TiNbAu (space group P4/nmm, no. 129) / DFT (LDA) / density of states within about 0.2 eV of the Fermi level: 0.907 states/eV per atom
Ba2CuZn (space group R3m, no. 160), P = 4.5 GPa / WC / density of states within about 0.2 eV of the Fermi level: 0.877 states/eV per atom / mean Fermi velocity: 3.485 10⁵ m/s
Nb3MoRu2 (space group Cmmm) / hybrid DFT (HSE06) / density of states within about 0.2 eV of the Fermi level: 0.404 states/eV per atom / shear modulus (Hill average): 115.5 GPa / Young's modulus (Hill average): 301.4 GPa / Poisson's ratio (Hill average): 0.304 / longitudinal speed of sound in a polycrystal: 6.378 km/s / transverse speed of sound in a polycrystal: 3.382 km/s
Zr2AgGa (space group P4/mmm, no. 123) / LDA (VWN) / density of states within about 0.2 eV of the Fermi level: 0.869 states/eV per atom / mean Fermi velocity: 3.688 10⁵ m/s
YNiAuZn (space group R3m, no. 160), constrained to the YNiCuZn lattice / hybrid DFT (HSE06) / density of states within about 0.2 eV of the Fermi level: 0.424 states/eV per atom / mean Fermi velocity: 6.658 10⁵ m/s
NbZr2C (space group Cmcm), +2% biaxial strain in the (010) plane / DFT (PBEsol) / density of states within about 0.2 eV of the Fermi level: 0.932 states/eV per atom / energy relative to the unstrained cell: 12.08 meV/atom / mean in-plane stress, positive in tension: 5.570 GPa
NbRuCu (space group P6_3/mmc, no. 194) / hybrid DFT (HSE06) / density of states within about 0.2 eV of the Fermi level: 0.494 states/eV per atom
La3AuGa2 (space group P4/mmm, no. 123) / r2SCAN+rVV10 / density of states within about 0.2 eV of the Fermi level: 0.842 states/eV per atom